Crystal	Space group	Theory	Result
dilithium metasilicate	Cmc2₁	r2SCAN meta-GGA	VB1–VB2 splitting 0.00 eV
VRuSrO₆	P3	r2SCAN meta-GGA	NN V–O separation 1.77 Å; NN Ru–O separation 1.88 Å; NN Sr–O separation 2.50 Å
PaGaSr₂O₆	P2₁/c	r2SCAN meta-GGA	average volume per atom 13.8 Å³/atom
Sn₄CuFeSr₂	Amm2	r2SCAN meta-GGA	N(EF) including spin-orbit coupling 0.41 per eV per atom